Computed values

crystal; space group; system; theory; remark; result
Mo1 S2 Ta1 Te2; Pm, No. 6; ultrathin sheet, 2 monolayers; HSE03; -; average DOS within approximately ±0.2 eV of the Fermi level 0.464 states/eV per atom
Ir2 Mo1 Ti3; Cmmm, No. 65; (100) surface plane, 6.5-Å-thick slab; SG4; -; calculated band gap 0.00 eV
Ag2 Sb1 Sc1; P4/mmm, No. 123; neutral Ag(Sc) center, 32 atoms per supercell, pure elements as reference; r2SCAN+SOC; doubtful: it includes the strain energy of another functional's geometry; formation enthalpy 2.71 eV
As5 Ga7 P2; I-4m2, No. 119; neutral V(P) center, 28 atoms per supercell, pure elements as reference; DFT-LDA; doubtful: it includes the strain energy of another functional's geometry; formation enthalpy 3.15 eV
Fe1 Y4 Zn3; P4/mmm, No. 123; -; GGA-PBEsol; -; "average DOS within approximately ±0.4 eV of the Fermi level 1.033 states/eV per atom; spin polarisation near the Fermi level -27.06 %; largest single-site spin moment (m_max) 1.603 μB"
Cu2 Hg1 Se2 Sn1 Te2; Fmm2, No. 42; neutral Se(Te) center, 32-site supercell; BEEF-vdW; -; average DOS within approximately ±0.4 eV of the Fermi level 0.171 states/eV per atom
Nb1 Ru2 Ta3 W2; Pmm2, No. 25; neutral Nb(W) center, 32-site supercell; r²SCAN; -; "average nearest-neighbor outward relaxation at the defect site 0.014 Å; maximum change in position of a host atom 0.017 Å"
Ir5 P2 Sc2; P4/mmm, No. 123; -; OFR2; -; average DOS within approximately ±0.4 eV of the Fermi level 0.366 states/eV per atom
Au3 Cu1 In2 Sn3; P3m1, No. 156; Mg(In) center (4-fold site), sublattice concentration 1/8; r²SCAN; -; "unit-cell edge length a 4.587 Å; cell length c 11.20 Å; average distance from the dopant site to its 4 nearest neighbors 2.760 Å; relative change in volume per atom -0.883 %"
Nb13 Ti3; Amm2, No. 38; -; PET-MAD-S 1.6 (machine-learned potential); -; formation energy per atom 0.01 eV/atom
KGa3; F222; Sn substituting for Ga (5-fold site), 1 in 18; HSE; -; calculated ε(lowest unoccupied) − ε(highest occupied) 0.000 eV
Ca3 Mg4; P6_3/m, No. 176; neutral V(Ca) center, supercell of 28 atoms, under magnesium-rich conditions; DFT-LDA; doubtful: it includes the strain energy of another functional's geometry; formation enthalpy 0.92 eV